the dissociation of adsorbed HCOOH into adsorbed COOH and H on Ru(0001) was studied in r2SCAN+rVV10//rev-vdW-DF2 (remark: not checked against measurements), where its Δ_rE for separately adsorbed species equals -0.86 eV.

HCOOH* dissociation to COOH* + H* on O/Mo(110) with 6.2 O atoms/nm² (surface cell area 1.12 nm²) was studied in rev-vdW-DF2 (remark: not checked against measurements; the layer rearranges into a higher form than its reference, and a lower one may exist), where its Δ_rE for separately adsorbed species equals -0.48 eV.